Calculated properties

1. orthorhombic Zn2AsN3 [Cmc21]: DFT (r2SCAN) net moment 0.00 μB/atom
2. Fe3(PO4)(OH)6·3H2O [R3m]: r2SCAN+U+rVV10 density 2.77 g/cm³, energy above competing phases 31 meV/atom
3. barringerite (Fe2P): DFT (r2SCAN) shear modulus 117 GPa, Young's modulus 300 GPa
4. (011) monoclinic Cr8NiCd3S16 surface [Cc]: DFT (r2SCAN) (remark: may be polar) surface energy 0.91 J/m2
5. orthorhombic FeZnO2 [Fdd2]: r2SCAN+U net moment 0.00 μB/atom
6. monoclinic V3P2O8 [C2/m]: DFT (r2SCAN) density 4.32 g/cm³, energy above competing phases 62 meV/atom, cohesive energy 5.77 eV/atom
7. orthorhombic W2TiCoS6 [Cmcm]: r2SCAN+rVV10 energy of formation -0.95 eV/atom
8. orthorhombic CrLaS3 [Pnma]: DFT (r2SCAN) largest atomic moment 2.73 μB, magnetisation 0.00 T, lead of parallel spins over the best other order -6 meV per magnetic atom
9. monoclinic NbO4SeF [P21/c]: r2SCAN+rVV10 net moment 0.00 μB/atom
10. tetragonal PtMn5As2 [P4/nmm]: r2SCAN+rVV10 largest atomic moment 3.98 μB, magnetisation 0.33 T, size of the spin polarisation at Fermi level 40 %, lead of parallel spins over the best other order -180 meV per magnetic atom
11. BaMnCrO6 [Pmc21]: r2SCAN+U density 4.45 g/cm³, energy above competing phases 37 meV/atom
12. triclinic WNbGaS5 [P1]: r2SCAN+rVV10 energy of formation -0.99 eV/atom
13. Cu5FeSc6O13 [P-6m2]: r2SCAN+U gain of the lowest order found, collinear or not, over the try's own 19.7 meV per magnetic atom, gain of a non-collinear order with the crystal held 22.9 meV per magnetic atom, angle between the nearest spins that lie on no one line 120 °, gain of a non-collinear order over the lowest collinear one 19.7 meV per magnetic atom, gain of a non-coplanar order over the lowest flat or collinear one 0.0 meV per magnetic atom, lead of the lowest order, collinear or not, over parallel spins 279 meV per magnetic atom
14. tetragonal Ti2RbAs2 [I4/mmm]: DFT (r2SCAN) density 4.17 g/cm³, cohesive energy 4.00 eV/atom, states at Fermi level 0.61 per eV per atom
15. hexagonal Tm2S3 [P63/mcm]: DFT (r2SCAN) bulk modulus 30 GPa
16. triclinic Ni2SiO5 [P-1]: r2SCAN+U (remark: the magnetic order is undecided) largest atomic moment 1.16 μB, magnetisation 0.30 T, lead of parallel spins over the best other order 2 meV per magnetic atom
17. tetragonal Nb2CrO3 [P4/mmm]: DFT (r2SCAN) bulk modulus 242 GPa
18. InSiPS2 [P63mc]: r2SCAN+rVV10 energy of formation -0.53 eV/atom
19. CuSc2O4 [P212121]: DFT (r2SCAN) volume 11.4 Å³/atom
20. trigonal Al3SbO6 [P-31m]: r2SCAN+rVV10 net moment 0.00 μB/atom
21. AlTaO4 [Pbcn]: DFT (r2SCAN) shear modulus 143.1 GPa, Young's modulus 363 GPa
22. monoclinic Y7Ge [P21/c]: DFT (r2SCAN) energy of formation -0.26 eV/atom
23. cubic GaNi [P213]: DFT-PBEsol shear modulus 69 GPa, Young's modulus 183 GPa
24. tetragonal CuBiO2F [P4mm]: DFT (r2SCAN) volume 13.8 Å³/atom
25. (0001) rhombohedral Mo3InF12 surface [R-3]: DFT (r2SCAN) ionization energy 5.46 eV
26. monoclinic InRuCaGe2 [P21/m]: DFT (r2SCAN) net moment 0.00 μB/atom
27. rock-salt LaSe [Fm-3m]: DFT (r2SCAN) energy of formation -2.24 eV/atom; vs observed: formation enthalpy -405 kJ/mol (cubic, 298 K)
28. triclinic MgLa2GeO6 [P-1]: hybrid DFT (HSE06) calculated band gap 5.25 eV
29. hexagonal BiGdO3 [P63/mmc]: DFT (r2SCAN) largest atomic moment 6.89 μB, magnetisation 0.00 T, lead of parallel spins over the best other order -2 meV per magnetic atom
30. orthorhombic Ta3LiN4 [Pnnm]: DFT (r2SCAN) energy of formation -1.37 eV/atom
31. tetragonal NbO2 [I41/amd]: r2SCANh calculated band gap 0.00 eV; vs observed: NbO2 (I41/a): band gap 0.88 eV
32. orthorhombic IrRh2BiO6 [Cmmm]: DFT (r2SCAN) net moment 0.00 μB/atom